Computed values

Q: What does r2SCAN+rVV10 give for AlMgLa3Se7 [P6_3, hexagonal] (300 K)?
A: The κL along a in a single 100 nm grain is 0.85 W/mK, the κL ∥ b (within one 100 nm grain) is 0.85 W/mK and the lattice thermal conductivity along the c axis within a single 100 nm grain is 1.5 W/mK.

Q: What does r2SCAN + SOC give for tantalum tetrachloride (TaCl4) [C2/m, monoclinic] (remark: The undoped crystal's own electrons and holes change the coefficient by 10 μV/K or more up to 10¹⁹ per cm³ at 900 K, and the second set's often at heavier doping and lower temperature too. Those values, of which some even have their sign reversed, hang on the gap, and on giving electrons and holes the same relaxation time. r2SCAN usually makes a gap too narrow. HSE06 gives these bands a gap of 2.09 eV; The holes are so heavy that they may hop rather than move in bands, which the calculation assumes)?
A: The thermopower of the undoped material at 900 K assuming DOS-proportional scattering is -793 μV/K.

Q: What does r2SCAN meta-GGA give for Ac2O2Se [P-3m1, trigonal] (300 K)?
A: The upper cut-off frequency enclosing 50% of the integrated spectral thermal conductivity κ(ω) is 56 cm^-1 and the upper cut-off frequency enclosing 90% of the integrated spectral thermal conductivity κ(ω) is 107 cm^-1.

Task: estimate the r2SCAN+rVV10 result for NaMn(SCN)3·3H2O [P-3, trigonal].
Answer: rms vibrational amplitude of sodium along a single axis at T = 0 K 0.077 angstrom, rms vibrational amplitude of manganese along a single axis at T = 0 K 0.055 angstrom, rms vibrational amplitude of carbon along a single axis at T = 0 K 0.070 angstrom, rms vibrational amplitude of oxygen along a single axis at T = 0 K 0.084 angstrom, rms vibrational amplitude of nitrogen along a single axis at T = 0 K 0.080 angstrom and rms vibrational amplitude of hydrogen along a single axis at T = 0 K 0.165 angstrom